Computed values

formula	space group	theory	mean electron effective mass [m_e]
KTlCaCl4	I4mm	r2SCAN+rVV10	1.00
Cs2PaCl6	Fm-3m, #225	r2SCAN+rVV10	10.00
K4La3PrSe8	R-3m, #166	r2SCAN+rVV10	0.70
Al(OH)2Cl·2H2O	C2/c, #15	r2SCAN+rVV10	0.49
K2LiRhCl6	P-3m1, #164	r2SCAN+rVV10	1.50
MgHf2O5	Cmcm, #63	r2SCAN	0.65
Tl3TbBi2Te6	C2/m, #12	r2SCAN+rVV10	0.24
CsKIBr	R3m, #160	r2SCAN+rVV10	0.38
Na4FeCl6F	F-43m	r2SCAN+U+rVV10	50.00
Cs2P3	Fmmm, #69	r2SCAN+rVV10	0.64
YNb(PO4)2(SO4)	Cc, #9	r2SCAN	5.60
darapskite (Na3(NO3)(SO4)·H2O)	-	r2SCAN+rVV10	8.10
Ce4Mn4O11	Pm, #6	r2SCAN+U	0.97
MnIn2Zr2Se6	C2/m, #12	r2SCAN+rVV10	0.86
Cs2KGaP2	Ibam, #72	r2SCAN+rVV10	0.24
C16H13NO4	P-1, #2	r2SCAN+rVV10	24.00
YbMoO4Cl	P-1, #2	r2SCAN	44.00
Li6GeBr8	Fm-3m, #225	r2SCAN	0.55
C4H3O2N2I	P21, #4	r2SCAN+rVV10	7.80
MnInZrF7	Cmcm, #63	r2SCAN+U	1.20
Na3SiTe3	P21/c, #14	r2SCAN+rVV10	0.70
MgZrO3	R-3	r2SCAN	3.60
Mg2NbN3	C2/c, #15	r2SCAN	0.68
Cs3RbTl2Br6	C2/m, #12	r2SCAN+rVV10	0.64
RbTl2HoCl6	R3	r2SCAN+rVV10	1.10
Na3Ho3HfS8	R-3m	r2SCAN	0.67
MgZnSe2	P3m1	r2SCAN	0.15
K2MnSi4O10	P-1, #2	r2SCAN+U	0.52
Bi2CoO3(SO4)	Pbcm, #57	r2SCAN+U+rVV10	0.82
Li3SnSiO4(BO3)	P21/m, #11	r2SCAN	0.58
BaZr2O5	C2/m	r2SCAN	1.30
NiGa2S4	C2, #5	r2SCAN	7.10